DD-PBE0 predicts that hydrogen interstitial (H_i) in a-InGaZnO4 quenched at a rate of 270 K/ps (electron chemical potential at the CBM, ½H2 as the reservoir) (remark: a learned potential made the glass; not checked against measurements; some of its traps are shallow in r2SCAN, and may ionise in a larger cell) has a root-mean-square deviation of the formation energy from its site average, charge -1 of 0.46 eV.
harmonic transition-state theory on rev-vdW-DF2 gives H2O2(a) → 2 OH(a) over Rh(111) (remark: this method missed its lab check on barriers; the saddle is mainly another motion than the bond's breaking) a log₁₀ of the forward rate constant kf (s⁻¹) at 200 °C of 12.0, a log₁₀ of the forward rate constant kf (s⁻¹) at 300 °C of 12.1, a log₁₀ of the forward rate constant kf (s⁻¹) at 400 °C of 12.1, a log10 of the reverse rate coefficient in s⁻¹ per surface site at 300 °C, for unit coverages of the reacting species of -12.0 and a log10 of the fraction of gas-phase collisions with the surface that lead to reaction at 300 °C of 0.0.
r2SCAN on HSE06 geometries gives C on N's site next to a vacancy of N in Si2N2O [Cmc21] (charge -1, spin 1/2, about C1 symmetry) an integrated spin density summed over all C sites of -0.01 electrons, an integrated spin density summed over all N sites of 0.20 electrons, an integrated spin density summed over all O sites of 0.07 electrons and an integrated spin density summed over all Si sites of 0.74 electrons.
r2SCAN on HSE06 geometries predicts that Al on Si's site next to Al on Si's site in diamond cubic Si [Fd-3m] (charge -1, spin 1/2, about D3d symmetry, nucleus: Si with 4 Si at 2.35 to 2.36 Å, 7.59 Å from the atom with the most spin, mean of 6 alike) has a Voronoi spin population of the atom of 0.006 electrons.
r2SCAN+rVV10 predicts that polar orthorhombic (Pca21) Hf0.5Zr0.5O2 with Y on 12.5% of the cation sites and compensating vacancies on 3.12% of the O sites ((001) film at +2% biaxial strain, one quasi-random Hf14Zr14Y4O62 cell) has a density of 7.561 g/cc and an effective polar phonon wavenumber of 273 1/cm.
ωB97M(2) with measured sublimation enthalpies and rev-vdW-DF2's formation energy of the solid gives the reaction Sc(acac)3(g) + 3 [AlCl3]2(g) + 6 H2(g) → Al3Sc(s) + 3 Al(acac)Cl2(g) + 12 HCl(g) (acac: acetylacetonate) (remark: the same calculation in ωB97M-V missed its lab check) a ΔrH(298 K) of 13.64 eV.
transition-state theory on optB88-vdW//r2SCAN+rVV10 (no better than guessing on published processes) predicts that the initial uptake of tetrakis(dimethylamido)hafnium after the inhibitor butylphosphonic acid (100 Pa; a full layer wherever it stays) on Cu2O(100) with 5.6 bridging OH per nm² (a model of copper's native oxide) versus amorphous HfO2 with 6.7 OH per nm² (precursor at 10 Pa) (remark: r2SCAN+rVV10 missed its lab check on sticking probabilities; first steps on ideal surfaces, not a film's selectivity; one patch of a glass that a learned potential made; this approach missed its lab check on selectivity; uptake on HfO2 is rough; uptake on oxidised Cu may be too low) has a log10(rate on oxidised Cu / rate on HfO2) at 150 °C of -63.7, a log10(rate on oxidised Cu / rate on HfO2) at 250 °C of -51.1 and a log10(rate on oxidised Cu / rate on HfO2) at 350 °C of -42.5.
PBE0-D3(BJ)//ωB97X-D3(BJ) gives the product complex of the gas-phase reaction Ru(C2H5)Cp(CO)2 + SiH(OSiH3)3 → RuHCp(CO)2 + Si(OSiH3)3(CH2CH3) (singlet; second reactant: a molecular model of a hydride; surface modeled: silica) (remark: not checked against measurements) a ΔH(298 K) relative to separated reactants of -107.9 kJ mol⁻¹.
transition-state theory on optB88-vdW//r2SCAN+rVV10 predicts that dichlorobis(cyclopentadienyl)hafnium adsorbed on hydroxylated monoclinic ZrO2(-111), with 4.5 bridging OH per nm² (1.33 nm² cell) (remark: not checked against measurements; includes a rearrangement of the surface) has an activation energy of non-dissociative desorption at 250 °C (Arrhenius) of 1.51 eV, a log10 of the first-order rate constant for molecular desorption in s⁻¹ at 150 °C of 0.2, a log10 of the first-order rate constant for molecular desorption in s⁻¹ at 250 °C of 3.7, a log10 of the first-order rate constant for molecular desorption in s⁻¹ at 350 °C of 6.0 and a log10 of the first-order rate constant for molecular desorption in s⁻¹ at 450 °C of 7.7.
r²SCAN gives a-Ga-Zn-O (Ga:Zn = 1:5) containing an O_i defect (charge 0, as a peroxide ion, with O bonded to Zn at 1.94 Å, Zn at 2.00 Å, and O bonded to Zn at 1.96 Å, Zn at 1.97 Å) (remark: a learned potential made the glass) an O–O bond distance of 1.497 Å, a highest harmonic frequency from a partial Hessian of the defect atoms only of 852 1/cm and a Bader charge averaged over those O atoms of -0.70 e.
HSE06 (partly with r2SCAN force constants) + T-matrix and Boltzmann transport gives interstitial Mg in wurtzite GaN [P63mc] (charge +2, no free-carrier scattering, 1e20 defects/cm³) (remark: the same calculation in r2SCAN missed its lab check on dopants that give free carriers; the defect's scattering is probably a little low) a lattice thermal conductivity perpendicular to the c axis at room temperature of 128 W/m·K and a lattice thermal conductivity along the c axis at room temperature of 119 W/m·K.
r2SCAN ΔSCF on r2SCAN+rVV10 geometries gives an N atom (in N2O; bonded to N, and to C of the surface) of reacted N2O (turned into CH3N2O (with CH3 from the slab, on Si)) on (101) face of alpha-cristobalite (SiO2) bearing 4.9 silicon-bonded CH3 groups per square nanometer (adsorbed at a surface density of 0.61 × 10¹⁴ per cm²) (remark: not checked against measurements; other products may be lower) an initial-state contribution to the N 1s core-level shift relative to N bonded to N in gas-phase N2O of -0.76 eV.
r²SCAN gives a vanadium dopant on a zirconium site in B1 zirconium nitride (remark: not checked against measurements) a V_rel of -4.0 Å^3, an on-site magnetic moment of the solute of 2.0 μ_B, a defect-induced change in total magnetic moment of 1.9 μ_B, a biaxial strain coefficient of the formation energy, (001) plane, tensile strain positive of 104 meV/% and a dE_f/dε (uniaxial stress ∥ [100], tensile ε > 0) of 43 meV/%.
r2SCAN+rVV10 gives HfCp(NMe2)3 adsorbed on hydroxylated monoclinic HfO2(-111), with 2.3 terminal OH, 2.3 bridging OH and 2.3 H2O per nm² (coverage 0.76 per nm², intact) a net Bader charge of the adsorbate of 0.07 e and a vacuum energy level shift on adsorption of -0.64 eV.
LAK on r2SCAN geometries gives heavily doped GaAs (F-43m) with 1.56% substitution of As by Ge ([Ge] = 3.4×10²⁰ cm⁻³) (periodically doped with neutral impurities, r2SCAN cell parameters from before doping, excluding SOC) (remark: the same calculation in HSE06 missed its lab check) an optical band gap widening of the undoped host with the same number of holes in the rigid-band model of 0.281 eV, a m_opt (pristine host, rigid-band model, equal hole density) of 0.410 mₑ and an unscreened free-carrier plasma energy from rigid emptying of the undoped host's valence bands to the same hole concentration of 1.07 eV.
CCSD(T)//PBE0-D3(BJ) gives the gas-phase reaction YPh3 → YPh2 + Ph (remark: not checked against measurements) a BDE_298 of 340.3 kJ mol⁻¹.